First-principles data

amorphous SiO₂ slab bearing 4.1 OH per square nanometer of surface, band of the C-C stretch of CH bonded to two C (mixed with the bend of CH bonded to two C; skeletal bend at Si bonded to C and three O; the 3rd highest in wavenumber of 4 such; one mode per cell) at the reacting site after the step O-H* + SiPh(OMe)3 → O-SiPh(OMe)2* + MeOH, 1.5 nm² per periodic cell by rev-vdW-DF2 (remark: such values missed their lab check in r2SCAN+rVV10; one small patch, and a learned potential made the glass; the product may have lower forms) → harm. freq. 1294 cm^-1
amorphous Al2O3 with 7.2 OH per nm², C atom (in C12H33HfN4; bonded to 2 H, N and C; C-N 1.48 Å, C-C 1.52 Å) of reacted Hf(NEtMe)4 (turned into C12H33HfN4 (with H from the slab, on O)), coverage 0.45 per nm² by r2SCAN ΔSCF on r2SCAN+rVV10 geometries (remark: its lab check passed, but had no case like this; one small patch, and a learned potential made the glass; the surface is metastable, as it has a lower form; other products may be lower) → C 1s BE (vs. E_vac of the adsorbate-free surface, one-point calibration to experiment) 291.28 eV
the gas-phase ligand exchange SiBr4 + Al(CH3)3 → SiBr3CH3 + Al(CH3)2Br by transition-state theory with Eckart tunneling on ωB97M-V//ωB97X-D3(BJ) (remark: not checked against measurements) → log₁₀ of the second-order rate constant (cm³ molecule⁻¹ s⁻¹) in the infinite-pressure limit at 100 °C -26.4, log₁₀ of the second-order rate constant (cm³ molecule⁻¹ s⁻¹) in the infinite-pressure limit at 200 °C -24.0, log₁₀ of the second-order rate constant (cm³ molecule⁻¹ s⁻¹) in the infinite-pressure limit at 300 °C -22.3, log₁₀ of the second-order rate constant (cm³ molecule⁻¹ s⁻¹) in the infinite-pressure limit at 400 °C -21.1
hydrogenated amorphous silicon carbonitride (SiCN:H) with 39% H (modelled as Si36N22C28H54), reaction Si-CH3 + CH3OH → Si-OCH3 + CH4 of one molecule with one Si-CH3 bond, at one 1.86 Å bond picked as typical, with the attacked Si bonded to 3 N and 1 C, and the leaving C to 3 H and 1 Si at angles of 109°, 112° and 113° to the bond by r2SCAN+rVV10 (remark: this method missed its lab check on reaction energies; the glass is a bond-switching model) → ΔE_rxn (vs. free molecule + empty glass, by-product removed to the gas phase, negative = favourable) -1.37 eV
reaction Ru(CH2CHCHCH2)(PhEt)* → Ru(CH2CHCHCH2)* + PhEt* on Ru(0001) precovered with 0.6 PhEt per nm², 1.59 nm² cell, PhEt: ethylbenzene by optB88-vdW//rev-vdW-DF2 (remark: the same calculation in rev-vdW-DF2 missed its lab check on clean surfaces' barriers) → ETS − EIS, with the adsorbed reactant as initial state 0.13 eV, saddle-point energy with respect to the gaseous reactant -2.62 eV
substrate-free ZrO₂ film with a thickness of 8 cation layers, cut parallel to the (011) plane of the polar Pca21 crystal, c as the polar axis, 3 O removed from each side per 38 Å² cell, 2 F added for every O removed by r2SCAN+rVV10 (remark: not checked against measurements) → mean bond length of F bound to 1 cation (at the polarization's positive face) 1.93 Å, mean Bader charge of F bound to 1 cation (at the polarization's positive face) -0.70 e, mean M–(μ_2-F) bond distance on the face with positive bound charge 2.15 Å, average net atomic charge (Bader) of fluorine with 2 cation neighbors at the polarization's positive face -0.76 e, mean M–(μ_3-O) bond distance on the face with positive bound charge 2.11 Å, average net atomic charge (Bader) of oxygen with 3 cation neighbors at the polarization's positive face -1.29 e
a-InGaZnO (In:Ga:Zn = 1:3:2), O atom (bonded to 3 In and 1 Zn; 3.78 Å from the defect) at interstitial H (charge -1; as H on metal; nearest metals Zn at 1.8 Å, In at 1.9 Å, Ga at 2.7 Å, In at 3.2 Å and Ga at 3.2 Å) by HSE06 on r2SCAN geometries (remark: such values missed their lab check; a learned potential made the glass; usually not the lowest form at this charge) → ¹⁷O quadrupole coupling C_Q (eQV_zz/h) 2.67 MHz
bare ZrN(100), surface N atom (bonded to 6 Zr; 2.3 Å below the surface's top heavy atom; one of 13 alike) by r2SCAN+rVV10 → shortest N–Zr bond 2.17 Å, maximum N–Zr bond length 2.32 Å